We ran ωB97X-D3(BJ) on the gas-phase formation of WH4Br and SiH3Br from WH3Br2 and SiH4 via ligand exchange and found that its reacting W-Br bond length in reactant 1 is 2.37 Å, its W–Br Mayer bond order in the first reactant (reacting bond) is 1.20, its Hirshfeld stockholder charge of the first reactant's tungsten atom is 0.35 e, its length of the silicon–hydrogen bond that reacts in the second reactant is 1.48 Å, its Si-H Mayer BO (reacting bond, reactant 2) is 0.96 and its net atomic charge of Si in the second reactant from Hirshfeld analysis is 0.29 e.
We ran ωB97X-D3(BJ) on the reactant complex (RC) of the protolysis W(NH2)3Br2(g) + NH3(g) → W(NH2)4Br(g) + HBr(g) (doublet) and found that its W-Br bond length (bond that breaks during the reaction) is 2.51 Å, its bond order (Mayer) of the W–Br bond broken on going from reactants to products is 0.89, its H-N bond length (bond that breaks during the reaction) is 1.02 Å, its bond order (Mayer) of the H–N bond broken on going from reactants to products is 0.95, its W–N distance (bond formed in the reaction) is 2.35 Å and its MBO of the W–N bond that forms in the reaction is 0.39.
When the transition state for the gas-phase ligand-exchange reaction WHBr4 + SiH4 → WH2Br3 + SiH3Br (doublet path) is calculated with ωB97X-V, the distance between the W and Br atoms of the bond being broken is 2.64 Å, the Mayer bond order of the breaking W–Br bond is 0.59, the distance between the Si and H atoms of the bond being broken is 1.83 Å, the Mayer bond order of the breaking Si–H bond is 0.30, the W···H separation in the nascent bond is 1.73 Å and the Mayer bond index for the forming W-H bond is 0.61.